Calculated properties

Crystal	Space group	Case	Method	Remark	Result
amorphous InGaZnO_x (In/Ga/Zn molar ratio 2/1/1)	-	O atom (bonded to 1 In, 1 Ga and 2 Zn at 1.89 to 2.14 Å), quenched sample no. 7, free of defects	r²SCAN	such values missed their lab check; a learned potential made the glass	quadrupole coupling C_Q of ¹⁷O 3.28 MHz; field-gradient asymmetry η 0.48
gaseous InCl2(dmae)⁺	-	doublet, rearranged, cation of: dichloro(2-dimethylaminoethoxo)indium	ωB97X-D3(BJ)	-	shortest In-Cl distance 2.258 Å; In-O distance 2.004 Å; In-N distance 4.826 Å
the reaction Rh(cyclo[C(CHCH3)CHCHCHCH])(cod)* → Rh(cod)* + cyclo[C(CHCH3)CHCHCHCH]* on Rh(111)	-	cod: 1,5-cyclooctadiene	harmonic transition-state theory on RPBE//rev-vdW-DF2	-	log10 of the forward rate constant in s⁻¹ (200 °C) 13.0; log10 of the forward rate constant in s⁻¹ (300 °C) 13.1; log10 of the forward rate constant in s⁻¹ (400 °C) 13.1; log10 of the backward rate constant in s⁻¹ (300 °C, per site at unit coverages) 2.6
initially bare wurtzite ZnO(10-10), after adsorbing 1.5 HBr per nm²	-	1.34 nm² cell	rev-vdW-DF2//r²SCAN+rVV10	-	shift of the vacuum level from the unmodified surface (against the potential deep in the slab) 0.13 eV
the reaction Ir(hfac)(CO)2* → Ir(CO)2* + hfac* on Ir(211)	-	hfac: hexafluoroacetylacetonate	harmonic transition-state theory on r²SCAN+rVV10//rev-vdW-DF2	the same calculation in rev-vdW-DF2 missed its lab check on barriers	log10 of the forward rate constant in s⁻¹ (200 °C) 9.4; log10 of the forward rate constant in s⁻¹ (300 °C) 10.0; log10 of the forward rate constant in s⁻¹ (400 °C) 10.5; log10 of the backward rate constant in s⁻¹ (300 °C, per site at unit coverages) 3.1; log10 of the reaction probability per collision from the gas (300 °C) 0.0
Al on In's site in free-standing monolayer InSe	-	-	r²SCAN+rVV10 + spin-orbit coupling	such values missed their lab check	transition level above valence band (+2/+1) -0.95 eV; transition level below conduction band (+2/+1) 3.00 eV; transition level relative to the vacuum level (+2/+1) -7.19 eV; transition level above valence band (+1/0) -0.27 eV; transition level below conduction band (+1/0) 2.32 eV; transition level relative to the vacuum level (+1/0) -6.51 eV
gaseous AlMe(dmae)	-	name: (2-dimethylaminoethoxo)(methyl)aluminium	ωB97M-V//ωB97X-D3(BJ)	-	Al 3p share of the orbital emptied by vertical ionization 42 %; Al 3s share of the orbital emptied by vertical ionization 28 %; C 2p share of the orbital emptied by vertical ionization 10 %; O 2p share of the orbital emptied by vertical ionization 5 %; share of the orbital emptied by vertical ionization that lies outside the free atoms' occupied shells 6 %; root-mean-square radius of the orbital emptied by vertical ionization 1.9 Å
titanium diboride	P6/mmm	H bound to the B vacancy	RPBE on rescaled r²SCAN geometries	not checked against measurements	log10 of the vacancies per host atom needed to trap half of the H (100 °C) -23.8; log10 of the vacancies per host atom needed to trap half of the H (400 °C) -13.6; log10 of the vacancies per host atom needed to trap half of the H (800 °C) -8.9
the reaction Mo(CO)(NO)* → Mo(NO)* + CO* on Mo(110)	-	-	harmonic transition-state theory on r²SCAN+rVV10//rev-vdW-DF2	the same calculation in rev-vdW-DF2 missed its lab check on barriers; a ligand is bound by another atom than usual	log10 of the backward rate constant in s⁻¹ (300 °C, per site at unit coverages) 7.0
BN	F-43m	Na on B's site	r²SCAN	this charge state isn't settled	distance from the Na atom to its nearest neighbour, N (charge +1) 1.89 Å; displacement of the Na atom from the lattice site (charge +1) 0.05 Å; distance from the Na atom to its nearest neighbour, N (charge 0) 1.88 Å; displacement of the Na atom from the lattice site (charge 0) 0.06 Å
aqueous Ge(OH)$_3$-SnH$_3$ + OH⁻ reaction (Ge–Sn cleavage, GeSn cluster model)	-	with 3 extra explicit water molecules and 1 M etchant, via an associative route	r²SCAN-D4/SMD//B3LYP-D4	this method missed its lab check	Gibbs energy of the product complex relative to the separated reactants (25 °C) 13.2 kJ/mol
non-crystalline InGaZnO$_4$ formed by cooling at 270 kelvin per picosecond	-	Zn atom (bonded to 4 O; 2.82 Å from the defect) at an O vacancy (charge +2; the missing O was bonded to 1 In, 1 Ga and 1 Zn; nearest metals In at 2.6 Å, Zn at 2.7 Å, Zn at 2.8 Å, Ga at 2.9 Å and In at 3.1 Å)	r²SCAN	not checked against measurements; a learned potential made the glass; includes a lasting rearrangement of the glass; without the cell's charged background, about 0.2 eV higher per unit of positive charge; with the core hole its sign may differ	initial-state Zn 1s binding-energy shift (relative to its element's mean in the defect-free film) 0.09 eV; initial-state Zn 1s binding-energy shift (relative to the same atom without the defect) 0.08 eV
clean ruthenium (0001) surface	-	(ethylcyclopentadienyl)(pyrrolyl)ruthenium adsorbed on a full inhibitor layer of acetic acid (bound by AcOH → C2H3O2* + ½ H2; 7.6 per nm²), in-plane cell area 1.57 nm²	optB88-vdW//r²SCAN+rVV10	not checked against measurements	molecular adsorption energy (negative if bound) -0.70 eV
polar orthorhombic (Pca21) ZrO2 with Ba on 6.25% of the cation sites and compensating vacancies on 3.12% of the O sites	-	(111) film at 0% biaxial strain, one quasi-random Zr30Ba2O62 cell	r²SCAN+rVV10	not checked against measurements	calculated band gap (counting any defect levels) 4.15 eV
polar orthorhombic (Pca21) ZrO2 with Y on 6.25% of the cation sites and compensating vacancies on 1.56% of the O sites	-	(111) film at -1% biaxial strain, one quasi-random Zr30Y2O63 cell	PBEsol	not checked against measurements	mean static permittivity (at fixed strain) 25.8; static permittivity normal to the film (at fixed strain) 26.0; mean optical permittivity 5.42; static permittivity along the long axis a (at fixed strain) 21.8; static permittivity along b (at fixed strain) 27.3; static permittivity along the polar axis c (at fixed strain) 28.3
fcc Cu symmetric tilt Σ5 (310)/[001] GB with Au solute	-	substitutional at a Cu site 1.6 Å from the GB plane, one solute per 0.81 nm²	r²SCAN	this method missed its lab check	segregation energy from a substitutional site in bulk Cu (negative if bound) -0.19 eV
layer of CO adsorbed on the silicon-terminated (10$\bar{1}$1) face of hexagonal-phase MoSi$_2$	-	slab cell with a surface area of 1.07 nm²	r²SCAN+rVV10//rev-vdW-DF2	not checked against measurements; the surface itself rearranges; at best metastable in rev-vdW-DF2	mean adsorption energy per adsorbate (negative if bound) (13.1 per nm²) -0.63 eV
α-cristobalite SiO$_2$(101) surface with 4.9 NH$_2$ groups per nm²	-	reaction N-H* + SiMe3(NMe2) → N-SiMe3* + HNMe2 (SiMe3(NMe2) = (dimethylamino)trimethylsilane), in-plane cell area 1.63 nm², pressure of the gas 10 Pa	transition-state theory on optB88-vdW//r²SCAN+rVV10	r2SCAN+rVV10 missed its lab check on sticking probabilities; the slab has a lower form; the surface is metastable, as it has a lower form	log10 of the net rate per site in s⁻¹, ignoring competing reactions (150 °C) -9.1; log10 of the net rate per site in s⁻¹, ignoring competing reactions (250 °C) -7.9; log10 of the net rate per site in s⁻¹, ignoring competing reactions (350 °C) -7.0; log10 of the net rate per site in s⁻¹, ignoring competing reactions (450 °C) -6.4
missing O atom near the interface of amorphous HfO$_2$ with amorphous InGa$_3$Zn$_2$O$_8$	-	z = 6.3 Å into a-InGa$_3$Zn$_2$O$_8$ (z = 0 at interface 1), bonding neighbors: 2 Ga, 1 In	TASK	one site in one model; shallow levels aren't counted; a nearby site is lower; a lower state of another sort isn't counted; a lower structure may be missing	stable charge with the Fermi level at the VBM of amorphous InGa3Zn2O8 2 e; stable charge with the Fermi level at the CBM of amorphous InGa3Zn2O8 0.00 e
an isolated pair of neutral C and K atoms	-	lowest electronic state found, classical scattering by the repulsive part of the potential, K striking C at rest, by laboratory energy	scalar-relativistic r²SCAN	not checked against measurements	nuclear stopping cross section (at 426 eV) 314 eV Å²; nuclear stopping cross section (at 1277 eV) 516 eV Å²; nuclear stopping cross section (at 4255 eV) 691 eV Å²; nuclear stopping cross section (at 12766 eV) 799 eV Å²
bare CoSi2(111), ending in a Si-Co-Si trilayer	-	C atom (bonded to H and 2 C; one of 5 alike) of intact adsorbed MgCp2, coverage 0.91 per nm²	PBEsol ΔSCF on r²SCAN+rVV10 geometries	not checked against measurements; partly dissociated, with a bond stretched by over 18%	core-level C 1s binding-energy shift (relative to C bonded to H, 2 C and Mg in gaseous MgCp2, after adding the adsorbate-free surface's work function) -0.71 eV
wurtzite GaN with 16.7% Lu on the cation sublattice	-	zero external stress, random alloy modelled by one Ga$_{40}$Lu$_8$N$_{48}$ SQS	r²SCAN+rVV10	not checked against measurements	electromechanical coupling kt² 4.9 %
SiH2I2 adsorbed on Si-terminated TaSi2(10-12)	-	-	rev-vdW-DF2	this method missed its lab check; some starts fell apart, so it may be short-lived	adsorption energy (negative if bound) -1.16 eV; formation energy (against HI(g), SiH4(g) and H2(g)) -2.50 eV
otherwise H-covered 4H-SiC(11-20)	-	reaction PH2* → PH* + H* (decomposition of an adsorbed fragment; the group's H moves to a surface C atom that is bonded to its site) at two bonded surface atoms (Si-PH2 and bare C), 1.07 nm² cell	r²SCAN+rVV10	-	H-C distance at the transition state (a bond that the reaction forms) 1.55 Å; P-H distance at the transition state (a bond that the reaction breaks) 1.67 Å; lower bound on the transition state's imaginary frequency 1636 cm-1
the gas-phase dissociative electron attachment e⁻ + Rh(NO) → Rh⁻ + NO	-	-	ωB97M-V//ωB97X-D3(BJ)	not checked against measurements; unsure, as CCSD(T) disagrees; an atom's spin-orbit lowering may be too small	thermochemical threshold energy at 0 K 1.25 eV
wurtzite-phase AlN (0001) layer between two grounded Ni-terminated NiSi$_2$ (001) contacts	-	film thickness 8 cation planes, fluorite NiSi$_2$ electrodes strained to the film, sharp interfaces, single domain	LDA on r²SCAN+rVV10 geometries	the same calculation in HSE06 missed its lab check; an electrode reconstructed	electron barrier (interface that the polarization points away from) 2.55 eV; electron barrier (interface that the polarization points toward) 1.85 eV; hole barrier (interface that the polarization points away from) 1.75 eV; hole barrier (interface that the polarization points toward) 2.45 eV
gaseous Cr(OH)	-	name: hydroxochromium	ωB97X-D3(BJ)	-	Cr-O distance 1.832 Å
Ni$_2$Al$_3$	P$\bar{3}$m1	off-center Cl_Ni	r²SCAN	-	relaxation volume (180-site supercell) 14.0 Å³; distance from the defect atom to the nearest Al atom 2.12 Å; displacement of the Cl defect atom from the center of its site 0.70 Å; Bader charge of the Cl defect atom -1.18 e
B-substituted SiGe (F-43m, 3.7% B occupancy on the Ge site, 8.7×10²⁰ cm⁻³)	-	ordered alloy supercell, periodic charge-neutral doping, pristine r2SCAN lattice constants, SOC not included	r²SCAN	the same calculation in HSE06 missed its lab check	optical effective mass of the holes 0.328 m_e; unscreened plasma energy 1.91 eV
AlF$_3$ adsorbed on the Al/Co termination of CoAl(110)	-	-	r²SCAN+rVV10//rev-vdW-DF2	the same calculation in rev-vdW-DF2 missed its lab check on binding energies; the slab's lower magnetic state isn't used	harmonic free energy of adsorption at 10 Pa (200 °C) -0.78 eV; harmonic free energy of adsorption at 10 Pa (300 °C) -0.53 eV; harmonic free energy of adsorption at 10 Pa (400 °C) -0.28 eV
pseudomorphic V/Mg(0001)	-	coverage of 1 monolayer	r²SCAN+rVV10	-	work function 3.95 eV; shortest distance from the first layer to substrate Mg 2.93 Å; magnitude of the top layer's Hirshfeld spin moment per atom 3.66 μB; top layer's d-band centre relative to the Fermi level 1.05 eV
bixbyite indium(III) oxide	-	substitutional Cr impurity at the In site (Cr$_\text{In}$), charge +1, spin 1, on the In site with 6 O at a mean 2.19 Å, about C2 symmetry, nucleus: O with 1 Cr at 1.91 Å and 3 In at 2.26 to 2.32 Å, 1.91 Å from the atom with the most spin, mean of 2 alike	r²SCAN on HSE06 geometries	in a test radical the isotropic part was over 25% off the all-electron value	isotropic ¹⁷O hyperfine coupling a 1.93 MHz; axial ¹⁷O hyperfine coupling b (A∥ = a + 2b) 4.60 MHz